DFT results

crystal  space group  case  functional  volume per atom [A^3/atom]
rhombohedral BiRuO3  R3c, rhombohedral  -1.5% biaxial strain in the (0001) plane  PBE  12.3
tetragonal SnSi3Ge4  I-42m, tetragonal  -  GFN1-xTB (tight binding)  24.0
monoclinic Ga2AlAs2Sb  Cm, monoclinic  -  PBE  25.7
tetragonal KYHf2O6  P4/mmm, tetragonal  -  r²SCAN  13.3
PbSnCSe  P3m1  -  LDA  23.1
hexagonal BaPtSb  P-6m2, hexagonal  -  PBEsol  28.8
Sc3Ga2N5  C2/m  -2.25% biaxial strain in the (100) plane  PBEsol  10.2
trigonal GaAlAs2  P3m1, trigonal  -1.6% biaxial strain in the (0001) plane  GFN1-xTB (tight binding)  22.3
CdZnO2  Cm  Cm order with 44% unlike pairs  PET-OMAD-S (machine-learned potential)  13.8
tetragonal Ba4Zr3SnO12  P4/mmm, tetragonal  -  PBEsol  14.5
tetragonal Ba2TiZrO6  P4mm, tetragonal  -  PBEsol  13.8
hexagonal V3Sb2Se3  P-62m, hexagonal  -1.2% uniaxial strain along [0001]  PET-OMat-S (machine-learned potential)  20.4